rev-vdW-DF2 run on Ca4PdIn (C2/c), (001) surface, 5.6 Å film (remark: doubtful: it includes the strain energy of another functional's geometry) finished: γ_surf = 0.65 J m⁻²
BEEF-vdW run on CoPt₂Ni₄ (R3m), (11-20) face, d_slab = 6.5 Å (remark: doubtful: it includes the strain energy of another functional's geometry) finished: γ_surf = 1.91 J m⁻²
r2SCAN+SOC run on LaRhSi₂ (P2₁/m), (010) face, d_slab = 8.2 Å (remark: doubtful: it includes the strain energy of another functional's geometry) finished: γ_surf = 1.27 J m⁻²
WC run on CoNi2Sn4 (C2/m), (110) surface, 7.6 Å film (remark: doubtful: it includes the strain energy of another functional's geometry) finished: γ_surf = 1.44 J m⁻²
EAM (force field) run on Fe2Co2Al7 (C2/m), (010) surface, 11.1 Å film finished: γ_surf = 1.36 J m⁻²
PET-OMAD-S (machine-learned potential) run on Pt₂Ni₃Al₅ (P2/m), (110) face, d_slab = 10.9 Å finished: γ_surf = 1.87 J m⁻²
rev-vdW-DF2 run on LaRu (P63/mmc), (11-20) surface, 7.3 Å film (remark: doubtful: it includes the strain energy of another functional's geometry) finished: γ_surf = 1.36 J m⁻²
hybrid DFT (HSE06) run on TeO2 (Ima2), (010) surface, 13.1 Å film finished: γ_surf = 0.31 J m⁻²